r2SCAN+rVV10 predicts that Cs₃Sn₂Br₇ in I4/mmm has a mean Bader basin volume (Cs) of 42.1 Å³, a mean Bader basin volume (Sn) of 21.8 Å³ and a mean Bader basin volume (Br) of 42.4 Å³.
r2SCAN+rVV10 gives RbLiTl2Te2 in Pmc21 a mean Bader basin volume (Rb) of 29.6 Å³, a mean Bader basin volume (Li) of 4.4 Å³, a mean Bader basin volume (Tl) of 33.6 Å³ and a mean Bader basin volume (Te) of 53.4 Å³.
r2SCAN+rVV10 predicts that AgCuHgSnSe₄ in I4̄ has a mean Bader basin volume (Ag) of 23.3 Å³, a mean Bader basin volume (Cu) of 15.5 Å³, a mean Bader basin volume (Hg) of 26.6 Å³, a mean Bader basin volume (Sn) of 22.2 Å³ and a mean Bader basin volume (Se) of 29.9 Å³.
DFT-r2SCAN predicts that LaAg₉Zn₃ in C2/m has a mean Bader basin volume (La) of 22.4 Å³, a mean Bader basin volume (Ag) of 19.0 Å³ and a mean Bader basin volume (Zn) of 14.1 Å³.
DFT-r2SCAN gives BiSc2NbO8 in Cmmm a mean Bader basin volume (Bi) of 12.7 Å³, a mean Bader basin volume (Sc) of 8.4 Å³, a mean Bader basin volume (Nb) of 9.0 Å³ and a mean Bader basin volume (O) of 13.7 Å³.
DFT-r2SCAN predicts that MgZn(SO₄)₂ in P2₁/c has a mean Bader basin volume (Mg) of 4.8 Å³, a mean Bader basin volume (Zn) of 9.3 Å³, a mean Bader basin volume (S) of 3.4 Å³ and a mean Bader basin volume (O) of 14.5 Å³.
DFT-r2SCAN predicts that YMg2Si2 in I4/mmm has a mean Bader basin volume (Y) of 17.8 Å³, a mean Bader basin volume (Mg) of 6.5 Å³ and a mean Bader basin volume (Si) of 34.9 Å³.
DFT-r2SCAN predicts that Sc₄Ni₂CuAg in R3̄m has a mean Bader basin volume (Sc) of 11.3 Å³, a mean Bader basin volume (Ni) of 22.3 Å³, a mean Bader basin volume (Cu) of 21.2 Å³ and a mean Bader basin volume (Ag) of 24.7 Å³.